Ca$_{4}$Pd$_{4}$GeSb in C2/m, #12 by r2SCAN => density 5.92 g/cm³, energy above competing phases 44 meV/atom, cohesive energy 3.97 eV/atom, states at Fermi level 0.32 per eV per atom
Li2YPd2 in P4/mmm by r2SCAN => formation energy -0.56 eV per atom